Computed values

tungsten nickel carbide W₂NiC₂ (Pmm2)
functional: r2SCAN
mean atomic volume: 10 Å3/atom

NbO2 (Immm)
functional: r2SCANh
magnetization M: 0.0 μB/atom